First-principles data

Crystal; System; Method; Remark; Optical m* for n-type carriers [m₀]; ħω_p [eV]
heavily doped InP (F-43m) with 3.7% substitution of In by Sn ([Sn] = 7.3×10²⁰ cm⁻³); non-SOC calculation, ordered array of charge-neutral dopants, undoped r2SCAN+rVV10 cell parameters; DFT-r2SCAN; "the same calculation in HSE06 missed its lab check; the sampled k-points may miss some valleys"; 0.279; 1.90
InGaZnO4 (R3m) with Ta on 6.25% of the In sites (7.7×10²⁰ cm⁻³); crystal with Ga and Zn in separate layers, periodic array of neutral dopants, at the undoped r2SCAN lattice, no spin-orbit coupling; TASK on r2SCAN geometries; "the same calculation in HSE06 missed its lab check; the mass is rough, as the band is strongly mixed"; 0.605; 1.87
InGaZnO4 in the R3m structure with 25% Hf occupancy of the Ga positions (dopant density 3.1×10²¹ cm⁻³); Ga and Zn on separate crystal planes, periodically arranged neutral dopants, cell fixed to the undoped r2SCAN one, spin-orbit interaction omitted; HSE06 on r2SCAN geometries; this method missed its lab check; 0.598; 2.66
SnO2 (P42/mnm) doped on the O site at an atomic ratio H/(H + O) = 1.56% (8.6×10²⁰ cm⁻³); periodic neutral impurities, r2SCAN lattice of the undoped host, spin-orbit coupling neglected; HSE06 on r2SCAN geometries; this method missed its lab check; 0.414; 1.69
Si (Fd-3m) with Te on 1.85% of the Si sites (9.2×10²⁰ cm⁻³); periodic array of neutral dopants, at the undoped r2SCAN lattice, no spin-orbit coupling; LAK on r2SCAN geometries; "the same calculation in HSE06 missed its lab check; the mass is rough, as the band is strongly mixed"; 0.449; 2.38
In2O3 (Ia-3) at a substitutional Ti doping level of 1.9×10²¹/cm³ (6.25% of In positions); neutral dopant in a periodic supercell, site coordinated by 6 O, undoped r2SCAN lattice parameters, site symmetry 2, without SOC; DFT-r2SCAN; "the same calculation in HSE06 missed its lab check; another form is close in energy, and other methods may prefer it; the mass is rough, as the band is strongly mixed"; 0.618; 2.06
heavily doped GaAs (F-43m) with 1.56% substitution of Ga by Sn ([Sn] = 3.4×10²⁰ cm⁻³); periodic neutral impurities, r2SCAN lattice of the undoped host, spin-orbit coupling neglected; LAK on r2SCAN geometries; "the same calculation in HSE06 missed its lab check; the sampled k-points may miss some valleys"; 0.194; 1.56
InGaZnO4 (space group R3m) with 6.25% Sb substitution on the Zn sublattice (7.7×10²⁰ cm⁻³); crystalline, Ga and Zn in distinct layers, ordered neutral dopants, lattice constants fixed at pristine r2SCAN values, dopant site symmetry m, SOC neglected; LAK on r2SCAN geometries; the same calculation in HSE06 missed its lab check; 0.452; 1.53
I-doped β-Ga2O3 (C2/m, 2.78% of O sites substituted, 1.6×10²¹ cm⁻³); periodic array of neutral dopants, site beside 3 Ga (1 of them tetrahedral), at the undoped r2SCAN lattice, no spin-orbit coupling; HSE06 on r2SCAN geometries; "this method missed its lab check; forms that distort the whole host were lower"; 0.447; 2.21
Ge-substituted ZnO (P63mc, Zn-site dopant fraction 2.78%, dopant concentration 1.2×10²¹ cm⁻³); periodic neutral impurities, r2SCAN lattice of the undoped host, spin-orbit coupling neglected; HSE06 on r2SCAN geometries; this method missed its lab check; 0.515; 2.51
2H-MoSe2 (space group P63/mmc) doped with 2.0×10²¹ cm⁻³ rhenium occupying 12.5% of the molybdenum sites; layered bulk, periodic dopants (q = 0), undoped r2SCAN+rVV10 cell, w/o SOC; r2SCAN on r2SCAN+rVV10 geometries; "the same calculation in HSE06 missed its lab check; the sampled k-points may miss some valleys"; 0.664; 2.05
InGaZnO4 (R3m) with Ti on 11.1% of the Zn sites (1.4×10²¹ cm⁻³); crystal with Ga and Zn in separate layers, periodic array of neutral dopants, at the undoped r2SCAN lattice, no spin-orbit coupling; TASK on r2SCAN geometries; the same calculation in HSE06 missed its lab check; 0.498; 1.94
heavily doped GaAs (F-43m) with 3.12% substitution of Ga by Sn ([Sn] = 6.9×10²⁰ cm⁻³); periodic neutral impurities, r2SCAN lattice of the undoped host, spin-orbit coupling neglected; TASK on r2SCAN geometries; "the same calculation in HSE06 missed its lab check; the mass is rough, as the band is strongly mixed; the sampled k-points may miss some valleys"; 0.230; 2.03
heavily doped InP (F-43m) with 3.12% substitution of P by S ([S] = 6.1×10²⁰ cm⁻³); non-SOC calculation, ordered array of charge-neutral dopants, undoped r2SCAN+rVV10 cell parameters; HSE06 on r2SCAN geometries; "this method missed its lab check; the sampled k-points may miss some valleys"; 0.273; 1.76
heavily doped SiGe (F-43m) with 3.7% substitution of Ge by P ([P] = 8.7×10²⁰ cm⁻³); neutral dopants arranged periodically in an ordered alloy, fixed undoped r2SCAN cell, without spin-orbit interaction; TASK on r2SCAN geometries; the same calculation in HSE06 missed its lab check; 0.371; 1.80
I-substituted ZnO (P63mc, O-site dopant fraction 6.25%, dopant concentration 2.6×10²¹ cm⁻³); periodic neutral impurities, r2SCAN lattice of the undoped host, spin-orbit coupling neglected; TASK on r2SCAN geometries; "the same calculation in HSE06 missed its lab check; the mass is rough, as the band is strongly mixed"; 0.591; 2.48
Ge-substituted ZnO (P63mc, Zn-site dopant fraction 2.08%, dopant density 8.8×10²⁰ cm⁻³); periodic neutral impurities, r2SCAN lattice of the undoped host, spin-orbit coupling neglected; HSE06 on r2SCAN geometries; this method missed its lab check; 0.479; 2.25
InGaZnO4 (R3m) with Ge on 25% of the Zn sites (3.1×10²¹ cm⁻³); crystal with Ga and Zn in separate layers, periodic array of neutral dopants, at the undoped r2SCAN lattice, no spin-orbit coupling; TASK on r2SCAN geometries; the same calculation in HSE06 missed its lab check; 0.707; 3.46
Te-doped 3C-SiC (F-43m) with 3.12% of the C sites substituted (1.5×10²¹ cm⁻³); periodic neutral impurities, r2SCAN lattice of the undoped host, spin-orbit coupling neglected; TASK on r2SCAN geometries; "the same calculation in HSE06 missed its lab check; the mass is rough, as the band is strongly mixed"; 0.386; 3.29
InGaZnO4 (space group R3m) with 6.25% Ti substitution on the Zn sublattice (7.7×10²⁰ cm⁻³); Ga and Zn on separate crystal planes, periodically arranged neutral dopants, cell fixed to the undoped r2SCAN one, spin-orbit interaction omitted; TASK on r2SCAN geometries; the same calculation in HSE06 missed its lab check; 0.602; 1.87
tetragonal SnO2 (P42/mnm) with 4.17% of the Sn atoms replaced by Sb (1.1×10²¹ cm⁻³); periodic neutral impurities, r2SCAN lattice of the undoped host, spin-orbit coupling neglected; DFT-r2SCAN; the same calculation in HSE06 missed its lab check; 0.402; 1.99
heavily doped InAs (F-43m) with 3.7% substitution of In by Sn ([Sn] = 6.6×10²⁰ cm⁻³); non-SOC calculation, ordered array of charge-neutral dopants, undoped r2SCAN+rVV10 cell parameters; DFT-r2SCAN; "the same calculation in HSE06 missed its lab check; the band is ill-defined at some k-points; the sampled k-points may miss some valleys"; 0.239; 1.95
InGaZnO4 in the R3m structure with 25% Sc occupancy of the Zn positions (dopant density 3.1×10²¹ cm⁻³); Ga and Zn on separate crystal planes, periodically arranged neutral dopants, cell fixed to the undoped r2SCAN one, spin-orbit interaction omitted; TASK on r2SCAN geometries; the same calculation in HSE06 missed its lab check; 0.654; 2.54
Te-doped 3C-SiC (F-43m) with 3.7% of the Si sites substituted (1.8×10²¹ cm⁻³); ordered neutral dopants, r2SCAN lattice parameters of the pristine host, site symmetry -43m, spin-orbit coupling neglected; DFT-r2SCAN; "the same calculation in HSE06 missed its lab check; another form is close in energy, and other methods may prefer it"; 0.460; 3.28